[r²SCAN] monoclinic La2Ni2Ag3 in No. 12: D(EF) = 0.46 per eV per atom
[r2SCAN+rVV10] tetragonal Y8InS4 in No. 87: D(EF) = 0.46 per eV per atom
[r2SCAN+U] monoclinic Ac2CoRhO6 in No. 14: D(EF) = 0.18 per eV per atom
[r²SCAN] orthorhombic BaSrAuIn in No. 38: D(EF) = 0.75 per eV per atom
[r²SCAN] cubic NiSbP in No. 198: D(EF) = 0.25 per eV per atom
[r²SCAN] Mg2Ge in P4/nmm: D(EF) = 0.27 per eV per atom
[r²SCAN] monoclinic Pd8AlSb2 in No. 12: D(EF) = 0.34 per eV per atom
[r²SCAN] orthorhombic Y2PdGe in No. 38: D(EF) = 0.40 per eV per atom
[r²SCAN] cubic Hf4Ni7Ge6 in No. 229: D(EF) = 0.71 per eV per atom
[r²SCAN] tetragonal Mg4HfPd5 in No. 123: D(EF) = 0.45 per eV per atom
[r²SCAN] SrY3 in P-6m2: D(EF) = 0.82 per eV per atom
[r2SCAN+rVV10] orthorhombic La3AgN in No. 63: D(EF) = 0.88 per eV per atom
[r²SCAN] La8C3N in P63mc: D(EF) = 0.49 per eV per atom
[r²SCAN] Ag2AuSnS4 in I-42m: D(EF) = 0.71 per eV per atom
[r²SCAN] tetragonal Cu12Ga3Al in No. 123: D(EF) = 0.27 per eV per atom
[r²SCAN] orthorhombic Sc7Hf in No. 71: D(EF) = 1.11 per eV per atom
[r²SCAN] Rh2Al in Pnma: D(EF) = 0.57 per eV per atom
[r²SCAN] tetragonal PdCu4Al2 in No. 139: D(EF) = 0.29 per eV per atom
[r²SCAN] Ca2Au2Zn3 in C2/m: D(EF) = 0.41 per eV per atom
[r²SCAN] monoclinic Sc2ON in No. 15: D(EF) = 0.25 per eV per atom
[r²SCAN] tetragonal Na3CmF8 in No. 139: D(EF) = 0.43 per eV per atom
[r²SCAN] orthorhombic Sc6Fe2Ir in No. 71: D(EF) = 0.86 per eV per atom
[r²SCAN] monoclinic MgAg4Ga3 in No. 12: D(EF) = 0.28 per eV per atom
[r²SCAN] monoclinic Ca8PtSn2 in No. 12: D(EF) = 0.30 per eV per atom